Simulation summary

Crystal; System; Theory; Remark; Result
amorphous In-Ga-Zn-O (In:Ga:Zn = 1:1:2); "O atom (bonded to 1 Ga and 3 Zn; 3.16 Å from the defect) at an O vacancy with one H 3.7 Å away (charge -1; as H on metal; the missing O was bonded to 2 Ga and 1 Zn; the metals nearest to the vacant site are Zn at 1.4 Å, In at 1.9 Å, Zn at 2.3 Å, Ga at 3.0 Å and Zn at 3.3 Å)"; HSE06 on r2SCAN geometries; "such values missed their lab check; a learned potential made the glass; metals trap two of the electrons, and in HSE06 such forms are almost never as stable as charge +1"; ¹⁷O QCC (C_Q) -3.81 MHz
amorphous In-Ga-Zn-O (In:Ga:Zn = 2:1:2); "O atom (bonded to 2 Ga and 1 Zn; 2.66 Å from the defect) at an O vacancy with one H 2.2 Å away (charge -1; as H on metal; the missing O was bonded to 2 In and 1 Zn; the metals nearest to the vacant site are Zn at 1.7 Å, In at 2.0 Å, In at 2.4 Å, Zn at 2.9 Å and Ga at 3.5 Å)"; r2SCAN; "such values missed their lab check; a learned potential made the glass; metals trap two of the electrons, and in HSE06 such forms are almost never as stable as charge +1"; "¹⁷O QCC (C_Q) 5.99 MHz; quadrupolar asymmetry 0.61"
amorphous In-Ga oxide (In:Ga = 2:1); O atom (bonded to 4 In at 2.11 to 2.22 Å), defect-free, quenched sample 5; r2SCAN; "such values missed their lab check; a learned potential made the glass"; "¹⁷O QCC (C_Q) -1.40 MHz; quadrupolar asymmetry 0.60"
amorphous ternary oxide containing gallium and zinc in a mole ratio of 1 to 1; O atom (bonded to 1 Ga and 3 Zn at 1.87 to 2.12 Å), defect-free quenched configuration #8; r2SCAN; "such values missed their lab check; a learned potential made the glass"; "¹⁷O QCC (C_Q) 2.43 MHz; quadrupolar asymmetry 0.66"
amorphous ternary oxide containing gallium and zinc in a mole ratio of 1 to 5; "O atom (neighbours Ga at 1.82 Å (which has 3 O), Ga at 1.88 Å (4 O), Zn at 2.05 Å (4 O); 2.54 Å from the defect) at an O vacancy holding one H (charge +1; as H on metal; the missing O was bonded to 1 Ga and 3 Zn; nearest metals Ga at 1.8 Å, Zn at 2.1 Å, Zn at 2.6 Å, Zn at 2.8 Å and Ga at 3.2 Å)"; r2SCAN; "such values missed their lab check; a learned potential made the glass"; "¹⁷O QCC (C_Q) 5.11 MHz; quadrupolar asymmetry 0.66"
amorphous ternary oxide containing indium and zinc in a mole ratio of 1 to 5; "O atom (bonded to 5 Zn; to 4 Zn without the defect; 3.60 Å from the defect) at interstitial H (charge -1; as a hydroxyl; nearest metals Zn at 2.5 Å, Zn at 2.5 Å, Zn at 2.5 Å, Zn at 2.6 Å and Zn at 3.1 Å)"; r2SCAN; "such values missed their lab check; a learned potential made the glass; it may ionize in a larger cell; metals trap two of the electrons, and in HSE06 such forms are almost never as stable as charge +1"; "¹⁷O QCC (C_Q) 2.49 MHz; quadrupolar asymmetry 0.64"
amorphous In-Ga-Zn-O (In:Ga:Zn = 1:2:1); "O atom (bonded to 3 In and 1 Zn; 3.23 Å from the defect) at interstitial H (charge +1; as a hydroxyl; nearest metals Ga at 2.5 Å, In at 2.7 Å, In at 3.0 Å, Zn at 3.0 Å and Ga at 3.1 Å)"; r2SCAN; "such values missed their lab check; a learned potential made the glass; the sign means little, as η is near 1"; "¹⁷O QCC (C_Q) -1.68 MHz; quadrupolar asymmetry 0.95"
amorphous In-Ga-Zn-O (In:Ga:Zn = 2:1:3); "O atom (bonded to 2 In and 2 Zn; 2.33 Å from the defect) at an O vacancy holding one H (charge -1; as H on metal; the missing O was bonded to 2 In and 2 Zn; nearest metals Zn at 1.7 Å, In at 1.8 Å, Zn at 2.0 Å, In at 2.4 Å and In at 3.5 Å)"; HSE06 on r2SCAN geometries; "such values missed their lab check; a learned potential made the glass; it may ionize in a larger cell; metals trap two of the electrons, and in HSE06 such forms are almost never as stable as charge +1"; ¹⁷O QCC (C_Q) 2.45 MHz
amorphous ternary oxide containing indium and gallium in a mole ratio of 3 to 1; O atom (bonded to 4 In at 2.14 to 2.24 Å), defect-free quenched configuration #7; r2SCAN; "such values missed their lab check; a learned potential made the glass; the sign means little, as η is near 1"; "¹⁷O QCC (C_Q) -1.87 MHz; quadrupolar asymmetry 0.90"
amorphous ternary oxide containing indium and gallium in a mole ratio of 1 to 5; O atom (bonded to 3 Ga at 1.85 to 1.93 Å), defect-free quenched configuration #6; HSE06 on r2SCAN geometries; "such values missed their lab check; a learned potential made the glass"; ¹⁷O QCC (C_Q) 5.65 MHz
amorphous In-Ga-Zn-O (In:Ga:Zn = 1:4:1); "O atom (bonded to 1 In and 2 Ga; 2.99 Å from the defect) at an O vacancy (charge 0; the missing O was bonded to 3 Ga and 1 Zn; nearest metals Ga at 1.4 Å, Ga at 1.8 Å, Ga at 2.4 Å, Zn at 2.5 Å and Ga at 3.7 Å)"; r2SCAN; "such values missed their lab check; a learned potential made the glass"; "¹⁷O QCC (C_Q) 5.49 MHz; quadrupolar asymmetry 0.21"
amorphous In-Ga-Zn-O (In:Ga:Zn = 3:2:1); "O atom (bonded to 1 In, 1 Ga and 2 Zn; 3.88 Å from the defect) at interstitial H (charge -1; as H on metal; nearest metals In at 1.9 Å, In at 2.2 Å, In at 2.7 Å, In at 2.8 Å and Ga at 2.9 Å)"; r2SCAN; "such values missed their lab check; a learned potential made the glass; usually not the lowest form at this charge"; "¹⁷O QCC (C_Q) 2.63 MHz; quadrupolar asymmetry 0.84"
amorphous In-Ga-Zn-O (In:Ga:Zn = 10:1:1); "O atom (bonded to 3 In; 3.88 Å from the defect) at an O vacancy holding one H (charge -1; as H on metal; the missing O was bonded to 4 In; nearest metals In at 1.7 Å, In at 1.9 Å, In at 2.6 Å, In at 2.6 Å and In at 4.0 Å)"; LAK on r2SCAN geometries; "such values missed their lab check; a learned potential made the glass; it may ionize in a larger cell; metals trap two of the electrons, and in HSE06 such forms are almost never as stable as charge +1"; ¹⁷O QCC (C_Q) 3.40 MHz
amorphous ternary oxide containing indium and zinc in a mole ratio of 1 to 1; O atom (bonded to 1 In and 3 Zn at 1.96 to 2.11 Å), defect-free quenched configuration #6; r2SCAN; "such values missed their lab check; a learned potential made the glass"; "¹⁷O QCC (C_Q) 1.87 MHz; quadrupolar asymmetry 0.22"
amorphous In-Ga-Zn oxide (In:Ga:Zn = 5:1:6); "O atom (bonded to 1 In and 3 Zn; 2.85 Å from the defect) at interstitial H (charge -1; as a hydroxyl; nearest metals Zn at 2.3 Å, Zn at 2.4 Å, Zn at 2.5 Å, In at 2.5 Å and Zn at 2.8 Å)"; r2SCAN; "such values missed their lab check; a learned potential made the glass; it may ionize in a larger cell; metals trap two of the electrons, and in HSE06 such forms are almost never as stable as charge +1"; "¹⁷O QCC (C_Q) -1.09 MHz; quadrupolar asymmetry 0.70"
amorphous In-Zn oxide (In:Zn = 2:1); "O atom (bonded to 2 In and 1 Zn; to 2 In and 2 Zn without the defect; 2.88 Å from the defect) at interstitial H (charge +1; as a hydroxyl; nearest metals In at 2.6 Å, In at 2.6 Å, In at 2.7 Å, Zn at 2.8 Å and Zn at 2.9 Å)"; HSE06 on r2SCAN geometries; "such values missed their lab check; a learned potential made the glass"; ¹⁷O QCC (C_Q) 3.85 MHz